DFT results

amorphous phase of InGaZnO4 (3 K/ps quench), Ga atom (bonded to 4 O; 3.60 Å from the defect) at interstitial H (charge -1; as a hydroxyl; nearest metals Ga at 2.3 Å, Zn at 2.5 Å, Zn at 2.6 Å, In at 3.0 Å and Zn at 3.1 Å) / r²SCAN (remark: not checked against measurements; a learned potential made the glass; it may ionize in a larger cell; metals trap two of the electrons, and in HSE06 such forms are almost never as stable as charge +1; without the cell's charged background, about 0.2 eV higher per unit of positive charge; with the core hole its sign may differ) / Ga 1s binding energy shift without final-state effects, relative to the Ga average in the defect-free film -0.17 eV / initial-state contribution to the Ga 1s binding energy shift, referenced to the same atom with no defect present -0.05 eV